Simulation summary

PBEsol with a finer k-mesh on r2SCAN+rVV10 geometries run on tetragonal (P4mm) BaTiO₃(001) sandwiched between short-circuited Pt(001) electrodes, 17 cation planes thick, ending in BaO, fcc Pt strained to fit the film, abrupt single-domain model, with Sr in place of all the outermost cations at its top interface, at the bottom electrode (remark: the same calculation in r2SCAN+rVV10 missed its lab check; includes any change in the interface's bonding) finished: change in the interfacial barrier EC − EF on ferroelectric switching (P away from minus toward the electrode) = -0.46 eV
B2GP-PLYP-D3(BJ)//ωB97X-D3(BJ) run on gas-phase dissociative ionization e⁻ + W(NtBu)2(NMe2)2 → W(NtBu)2(NMe2) + NMe2⁺ (rearranged) + 2 e⁻ (remark: not checked against measurements) finished: thermochemical onset at 0 K = 9.61 eV
r2SCAN+rVV10 run on rearranged bare C54-TiSi₂(001) carrying 0.6 adsorbed O per nm², reaction O(g) → O(surface), 1.57 nm² cell (remark: not checked against measurements; a rebuilt layer, which a real surface needn't reach) finished: mean reaction energy between zero coverage and this coverage = -7.42 eV
a collision-limit estimate on ωB97M(2)//PBE0-D3(BJ) run on gas-phase reaction TaMe5 → TaMe4 + Me (remark: not checked against measurements) finished: maximum possible log10 k∞ at 200 °C, k∞ in s⁻¹ = -7.7, maximum possible log10 k∞ at 300 °C, k∞ in s⁻¹ = -3.1, maximum possible log10 k∞ at 400 °C, k∞ in s⁻¹ = 0.2
PBEsol on HSE06 geometries run on monoclinic hafnium oxide (space group P2₁/c), scandium–tantalum complex (ScHf–TaHf), charge -1, spin 1/2, about C1 symmetry, nucleus: Ta with 7 O at 2.01 to 2.24 Å, part of the defect and with the most spin (remark: transition-metal guests' couplings missed their lab check; much of the isotropic part may be the PAW potential's error; the PAW potential made test molecules' isotropic parts too large; the orbital term is left out, and may be large; the isotropic part lacks core polarization) finished: ¹⁸¹Ta isotropic hyperfine constant a = -262 MHz
r²SCAN run on a-InGaZnO (In:Ga:Zn = 1:4:1), Ga atom (bonded to 4 O at 1.81 to 1.87 Å), defect-free, quenched sample 4 (remark: such values missed their lab check; a learned potential made the glass; the sign means little, as η is near 1) finished: ⁷¹Ga C_Q = -13.5 MHz, electric-field-gradient (EFG) asymmetry η = 0.95
HISS run on tetragonal SrTiO3 (space group I4/mcm), Ag on Ti's site, net spin 1 μB at charge 0 and 2 μB at charge -1 (remark: one charge is never the lowest (negative U); the carrier changes its orbital on the way; depends on the cell's size; may include a distortion of the host itself; such barriers missed their lab check, and real ones can be far lower) finished: classical electron capture barrier at charge 0 from the configuration coordinate diagram = 0.47 eV, activation barrier for capture of an electron at charge 0, Marcus model = 0.61 eV, Marcus barrier for valence-band hole capture by the -1 charge state = 0.00 eV
r2SCAN+rVV10 run on hydroxylated monoclinic ZrO₂(001) surface with a bridging OH density of 7.5 nm⁻², reaction O-H* + AlCl3 → O-AlCl2* + HCl (first ligand exchange), 1.07 nm² cell (remark: not checked against measurements) finished: binding energy before reaction (negative if bound) = -2.84 eV, reaction energy with both reactants and products at infinite separation = -1.93 eV, reaction energy from separated reactants to separated products, best site found = -2.41 eV, product-complex energy relative to the separated reactants (products adsorbed, not yet desorbed) = -2.48 eV, product desorption energy = 0.55 eV
harmonic transition-state theory on optB88-vdW//rev-vdW-DF2 run on splitting of surface-bound N₂O into surface-bound NO and one N adatom on Mo(110) with C6H5C2H5 preadsorbed at an areal density of 1.7 nm⁻², 1.75 nm² cell, PhEt: ethylbenzene (remark: the same calculation in rev-vdW-DF2 missed its lab check on clean surfaces' barriers; the search may have missed a lower arrangement of the layer) finished: log10 of the backward rate constant in site⁻¹ s⁻¹ at 300 °C and unit coverages = -10.2, decadic logarithm of the reactive sticking coefficient at 300 °C in the absence of blocking by the layer = 0.0
PBEsol run on tungsten (W) (space group Im3̄m), atomic hydrogen adsorbed on the (110) surface, unreconstructed, with the step along [1-11], on the vicinal (5 4 -1) surface with terraces 11.6 Å wide, one H per 8.2 Å of step, with H at the step, bonded to 2 W of the terrace and 1 W of the step's foot finished: vertical distance above the unrelaxed step edge = -1.18 Å, lateral position relative to the bulk-terminated step edge (lower-terrace side positive) = 3.02 Å, d_min(H-W) = 1.92 Å
PBEsol on r2SCAN geometries run on hafnium nitride (HfN) (space group Fm3̄m), vacancy-assisted iridium migration, on N's site, paired with a vacancy of N (remark: the same calculation in r2SCAN missed its lab check) finished: Q at fixed vacancy concentration = 3.38 eV
rev-vdW-DF2 run on Rh(CO) adsorbed on (110)-oriented, Al/Rh-terminated RhAl after prior adsorption of 5.9 Al(CH₃) per nm², 1.01 nm² cell finished: shortest Rh-Al distance (adsorbate Rh, surface Al) = 2.54 Å, shortest Rh-Rh bond length at the adsorbate/surface interface = 2.92 Å, Rh–C bond length in the adsorbate = 1.87 Å, C–O bond length in the adsorbate = 1.16 Å
r²SCAN run on a-InGaZnO (In:Ga:Zn = 1:3:2), Zn atom (bonded to 5 O; 3.30 Å from the defect) at an O vacancy holding one H (charge -1; as H on metal; the missing O was bonded to 2 Ga and 1 Zn; nearest metals Ga at 1.6 Å, Zn at 1.7 Å, Ga at 1.9 Å, Ga at 2.9 Å and Zn at 3.4 Å) (remark: not checked against measurements; a learned potential made the glass; it may ionize in a larger cell; metals trap two of the electrons, and in HSE06 such forms are almost never as stable as charge +1; without the cell's charged background, about 0.2 eV higher per unit of positive charge; with the core hole its sign may differ) finished: initial-state Zn 1s core-level shift (CLS) from the mean Zn binding energy in the defect-free film = -0.15 eV, initial-state chemical shift of the Zn 1s XPS binding energy from the same atom's defect-free value = 0.06 eV
LAK ΔSCF on r2SCAN geometries run on a-InGaZnO (In:Ga:Zn = 1:2:1), Ga atom (neighbours O at 1.83, 1.86 and 1.92 Å; H at 1.54 Å; nearest metal In at 3.09 Å; 1.54 Å from the defect) at an O vacancy holding two H (charge 0; as two H on metals; the missing O was bonded to 2 Ga and 1 Zn; nearest metals Ga at 1.7 Å, Zn at 2.6 Å, Ga at 2.6 Å, Ga at 3.1 Å and Ga at 3.1 Å) (remark: not checked against measurements; a learned potential made the glass; includes a lasting rearrangement of the glass) finished: Ga 2p binding energy relative to the average for gallium in the defect-free film = 0.16 eV
r2SCAN+rVV10 on rescaled r2SCAN geometries run on purple plague (AuAl₂) (space group Fm3̄m), Br at a vacancy trap on the Au sublattice (remark: not checked against measurements; the lowest interstitial has a host atom off its site, which may take a high barrier to reach; in the undisturbed crystal it would dissolve less, bind to vacancies much more strongly and perhaps move faster) finished: log10 of the vacancy-to-host-atom ratio at which half of the bromine is trapped at 100 °C = -44.1, log10 of the vacancy-to-host-atom ratio at which half of the bromine is trapped at 400 °C = -24.6, log10 of the vacancy-to-host-atom ratio at which half of the bromine is trapped at 800 °C = -15.5
HSE06 on r2SCAN geometries run on GaN (space group P63mc), recoiling N atom, wurtzite structure, bonded to 4 Ga, 192-atom cell at 0 K, kicked about 3° off [000-1], 3° from pointing at a bonded neighbour, on a line that passes 0.1 Å from the Ga atom 1.9 Å ahead, one trajectory after a recoil of 74 eV (remark: not checked against measurements) finished: stored defect energy after relaxation = 8.02 eV